First-principles data

formula & system & functional & remark & A_iso(¹¹⁵In) [MHz] & ¹¹⁵In hyperfine coupling tensor principal component (smallest in magnitude) [MHz] & principal ¹¹⁵In hyperfine coupling constant of intermediate magnitude [MHz] & principal ¹¹⁵In hyperfine coupling constant of greatest magnitude [MHz] \\
\hline
amorphous indium gallium zinc oxide with an atomic ratio of In:Ga:Zn = 1:1:2 & In atom (neighbours O at 2.07, 2.08, 2.11 and 2.12 Å; nearest metal Zn at 2.91 Å; 4.34 Å from the defect) at an O vacancy with one H 3.6 Å away (charge 0; as H on metal; the missing O was bonded to 1 In, 1 Ga and 2 Zn; the metals nearest to the vacant site are In at 2.0 Å, In at 2.0 Å, Zn at 2.1 Å, Ga at 2.6 Å and Zn at 3.3 Å) & HSE06 on r²SCAN geometries & not checked against measurements; a learned potential made the glass; it may ionize in a larger cell; this method's Ga and In couplings were 30 to 70% too small in two measured radicals; the isotropic part lacks core polarization; this form is never the stable one in HSE06 & 147 & 145 & 146 & 150 \\
amorphous indium gallium zinc oxide with an atomic ratio of In:Ga:Zn = 2:3:1 & In atom (neighbours O at 2.05, 2.10, 2.12, 2.13 and 2.21 Å; nearest metal Ga at 3.04 Å; 4.11 Å from the defect) at an O vacancy (charge +1; the missing O was bonded to 1 In and 2 Ga; nearest metals Ga at 1.8 Å, In at 2.0 Å, Ga at 2.2 Å, Zn at 3.0 Å and In at 3.2 Å) & DFT (r2SCAN) & not checked against measurements; a learned potential made the glass; this method's Ga and In couplings were 30 to 70% too small in two measured radicals; the isotropic part lacks core polarization; this form is never the stable one in HSE06 & 55.3 & 52.4 & 53.4 & 60.1 \\
a-InGaZnO4 (low density, 4.75 g/cc) & In atom (neighbours O at 2.06, 2.06, 2.10, 2.16 and 2.35 Å; nearest metal Ga at 3.17 Å; 6.18 Å from the defect) at an O vacancy (charge +1; the missing O was bonded to 1 In, 1 Ga and 2 Zn; nearest metals Ga at 2.0 Å, In at 2.1 Å, Zn at 2.7 Å, Zn at 2.8 Å and In at 3.3 Å) & HSE06 on r²SCAN geometries & not checked against measurements; a learned potential made the glass; this method's Ga and In couplings were 30 to 70% too small in two measured radicals; the isotropic part lacks core polarization; this form is never the stable one in HSE06 & 73.6 & 71.2 & 71.4 & 78.2 \\